Computed values

TlAg7Bi8F32 in P4/mmm, tetragonal, (112) surface plane; DFT-r2SCAN; surface energy per unit area: 0.34 J m⁻²
ordered Na0.5Li0.5ScTe2 in R-3m, rhombohedral; r2SCAN+rVV10; E_f: -1.39 eV atom⁻¹
VB3 in P63/mmc, (10-13) surface; DFT-r2SCAN; WF: 4.98 eV
CdIn2SnP4 in I-4; r2SCAN+rVV10; D_calc: 4.79 g cm⁻³; formation energy ΔEcp relative to the most competing phases: 7 meV per atom; energy of cohesion: 3.29 eV atom⁻¹
MnPt4 in Cmmm; DFT-r2SCAN; G: 88 GPa; Young's modulus E: 236 GPa
Ba2CrS4 in P21/m, monoclinic; DFT-r2SCAN; E_f: -1.77 eV atom⁻¹
MgZr3Al3 in P-6m2, hexagonal; DFT-r2SCAN; net magnetic moment μ: 0.00 μB per atom
Cu2ZnAl3PS5 in P-4; DFT-HSE06; theoretical Eg^dir: 2.75 eV